{"compound": "alpha-aluminium oxide", "space_group": "R3̄c", "system": "vacancy-carbon pair (V(O)–C(Al))", "method": "HSE", "remark": "C_Al–v_O(-4) can rearrange into a lower defect; C_Al–v_O(-4) may not be converged; C_Al–v_O can rearrange into a lower defect; the host may rearrange around C_Al–v_O(-4); the host may rearrange around C_Al(-3)", "binding energy of the complex (Fermi level at the conduction band minimum, isolated defects minus complex) [eV]": 1.93}
{"compound": "boron nitride", "space_group": "F4̄3m", "system": "hydrogen-carbon pair (Hᵢ–C(B))", "method": "r²SCAN", "binding energy of the complex ((C(B)–Hᵢ)⁺² formed from C(B)⁺¹ + Hᵢ⁺¹, isolated defects minus complex) [eV]": -0.66, "binding energy of the complex ((C(B)–Hᵢ)⁺¹ formed from C(B)⁺¹ + Hᵢ⁰, isolated defects minus complex) [eV]": 1.76, "binding energy of the complex ((C(B)–Hᵢ)⁰ formed from C(B)⁺¹ + Hᵢ⁻¹, isolated defects minus complex) [eV]": 3.09, "binding energy of the complex ((C(B)–Hᵢ)⁻² formed from C(B)⁻¹ + Hᵢ⁻¹, isolated defects minus complex) [eV]": 2.20}
{"compound": "2H-aluminum nitride", "system": "hydrogen-carbon pair (Hᵢ–C(N))", "method": "HSE", "remark": "C_N–H_i(+4) may not be converged", "binding energy of the complex ((C(N)–Hᵢ)⁺⁴ formed from C(N)⁺³ + Hᵢ⁺¹, isolated defects minus complex) [eV]": 0.27}
{"compound": "InGaZnO4", "space_group": "P2/m", "system": "vacancy of In next to a vacancy of O, an ordered alloy", "method": "HSE", "remark": "the host may rearrange around v_In–v_O(+2); a lower state of v_In–v_O(+2) may be missing; the host may rearrange around v_In(0)", "binding energy of the complex ((V(In)–V(O))⁺² formed from V(In)⁰ + V(O)⁺², isolated defects minus complex) [eV]": 1.16}
{"compound": "monoclinic zirconium oxide", "space_group": "P2₁/c", "system": "silicon-carbon pair (Si(Zr)–C(O))", "method": "PBE0", "remark": "the host may rearrange around C_O(+4)", "binding energy of the complex ((C(O)–Si(Zr))⁺⁴ formed from C(O)⁺⁴ + Si(Zr)⁰, isolated defects minus complex) [eV]": 3.01}
{"compound": "2H-tungsten disulphide", "space_group": "P6₃/mmc", "system": "nitrogen-chlorine pair (N(S)–Cl(S))", "method": "r²SCAN", "binding energy of the complex ((Cl(S)–N(S))⁰ formed from Cl(S)⁺¹ + N(S)⁻¹, isolated defects minus complex) [eV]": 0.76}
{"compound": "monoclinic gallia", "system": "oxygen-germanium pair (Oᵢ–Ge(Ga))", "method": "HSE", "binding energy of the complex ((Ge(Ga)–Oᵢ)⁺² formed from Ge(Ga)⁺¹ + Oᵢ⁺¹, isolated defects minus complex) [eV]": -0.61, "binding energy of the complex ((Ge(Ga)–Oᵢ)⁺¹ formed from Ge(Ga)⁺¹ + Oᵢ⁰, isolated defects minus complex) [eV]": -0.01, "binding energy of the complex ((Ge(Ga)–Oᵢ)⁻¹ formed from Ge(Ga)⁺¹ + Oᵢ⁻², isolated defects minus complex) [eV]": 1.20}
{"compound": "zincite (zinc(II) oxide)", "system": "tin-indium pair (Sn(Zn)–In(Zn))", "method": "HSE", "binding energy of the complex ((In(Zn)–Sn(Zn))⁺³ formed from In(Zn)⁺¹ + Sn(Zn)⁺², isolated defects minus complex) [eV]": -0.87, "binding energy of the complex ((In(Zn)–Sn(Zn))⁺² formed from In(Zn)⁺¹ + Sn(Zn)⁺¹, isolated defects minus complex) [eV]": -0.50, "binding energy of the complex ((In(Zn)–Sn(Zn))⁺¹ formed from In(Zn)⁺¹ + Sn(Zn)⁺¹ + e⁻, isolated defects minus complex) [eV]": 0.07}
{"compound": "diamond-cubic germanium", "space_group": "Fd3̄m", "system": "antimony-boron pair (Sb(Ge)–B(Ge))", "method": "HSE", "binding energy of the complex ((B(Ge)–Sb(Ge))⁰ formed from B(Ge)⁻¹ + Sb(Ge)⁺¹, isolated defects minus complex) [eV]": 0.40}
{"compound": "zinc-blende indium(III) phosphide", "space_group": "F4̄3m", "system": "vacancy-sulfur pair (V(P)–S(P))", "method": "r²SCAN", "binding energy of the complex ((S(P)–V(P))⁺² formed from S(P)⁺¹ + V(P)⁺¹, isolated defects minus complex) [eV]": -0.09}
{"compound": "monoclinic hafnium dioxide", "space_group": "P2₁/c", "system": "calcium-calcium pair (Ca(Hf)–Ca(Hf))", "method": "HSE", "remark": "the host may rearrange around Ca_Hf–Ca_Hf(-1); the host may rearrange around Ca_Hf(0)", "binding energy of the complex ((Ca(Hf)–Ca(Hf))⁻¹ formed from Ca(Hf)⁻¹ + Ca(Hf)⁰, isolated defects minus complex) [eV]": 1.13}
{"compound": "diamond cubic silicon", "space_group": "Fd3̄m", "system": "chromium-indium pair (Crᵢ–In(Si))", "method": "HSE", "binding energy of the complex ((In(Si)–Crᵢ)⁺¹ formed from In(Si)⁰ + Crᵢ⁺¹, isolated defects minus complex) [eV]": 0.75, "binding energy of the complex ((In(Si)–Crᵢ)⁰ formed from In(Si)⁻¹ + Crᵢ⁺¹, isolated defects minus complex) [eV]": 0.55}